First-principles data

clean (-111) face of HfO2 in the monoclinic phase, Cl atom (bonded to Mo, and to Hf of the surface; Cl-Mo 2.69 Å, Cl-surface Hf 2.54 Å) of intact adsorbed MoOCl4, areal coverage of 0.76 per square nanometer
functional: r²SCAN ΔSCF on r²SCAN+rVV10 geometries
remark: its lab check passed, but had no case like this
core-level Cl 2p3/2 binding energy (from the vacuum level of the adsorbate-free surface, calibrated to one measured line): 203.48 eV